DFT results

Within DFT (r2SCAN), a near-interface oxygen vacancy in the a-HfO$_{2}$/a-In$_{2}$O$_{3}$ stack with 2 La substituted for 2 Hf next to the vacancy (distance from interface 1 into the amorphous HfO$_{2}$: 5.4 Å) (remark: one site in one model; a nearby site is lower; a lower state of another sort isn't counted; a lower structure may be missing; not checked against measurements) is found to have a passivation reaction energy (negative if exothermic) exchanging atoms with double hcp La and hcp Hf (Fermi level at mid-gap of amorphous In2O3) of 1.96 eV.